Crystal  Space group  System  Method  Shortest oxygen-silicon distance [Å]  Shortest oxygen-nickel distance [Å]  O offset from the nearest ideal Si position [Å]
NiSi  #62  O$_{i}$ center, most stable site, O next to 1 Si and 3 Ni  r²SCAN  1.64  1.94  1.23